Simulation summary

| Formula | System | Theory | Remark | Result |
|---|---|---|---|---|
| clean surface of InGaZnO<sub>4</sub> in the amorphous phase | C atom (bonded to H and 2 C, and to Zn of the surface) of intact adsorbed MgCp2, coverage 0.86 per nm² | PBEsol ΔSCF on r2SCAN+rVV10 geometries | its lab check passed, but had no case like this; one small patch, and a learned potential made the glass; partly dissociated, with a bond stretched by over 18%; at best metastable, as a reacted form is lower | core-level C 1s binding energy (from the vacuum level of the adsorbate-free surface, calibrated to one measured line) 289.92 eV |
| methylated amorphous SiO2 (a model of SiOCH), with 2.8 Si-CH3 and 1.4 OH per nm² | reaction C-H* + RuO4 → C-(RuO4·H)* at a full inhibitor layer of HCOOH (bound by HCOOH + OH* → CHO2* + H2O; 1.4 per nm²), 1.45 nm² cell | r2SCAN+rVV10 | not checked against measurements; one patch of a glass that a learned potential made; the slab may have a lower form | transition-state energy (relative to the separated reactants) 0.82 eV; activation barrier (from the adsorbed state) 1.37 eV; shift of the transition-state energy by the inhibitor (inhibited less uninhibited surface, each at its best site) 0.03 eV; reaction energy (from the separated reactants to the adsorbed products) -1.18 eV |